Crystal & Space group & Functional & ρ_calc [g cm⁻³] & Energy above the lowest-energy combination of other phases [meV atom⁻¹] & Cohesive energy of the solid [eV/atom] \\
\hline
Cs3Ba2Be3F13 & P63/m & r²SCAN & 4.35 & 37 & 4.98 \\